DFT results

CuInP2S6-type monolayer of CuBiP2S6 in its polar form, dipole aligned upward, vertical external field D/ε0, field positive when up, atoms frozen by LDA (remark: not checked against measurements) → perpendicular electronic 2D polarizability α_2D/ε_0 (slope of potential step vs. external field) 5.28 Å